Computed values

compound	symmetry	system	functional	average volume per atom [A^3/atom]
rhombohedral In₇N₃Sb₄	R3	at a pressure of 2 GPa	PBEsol	23.6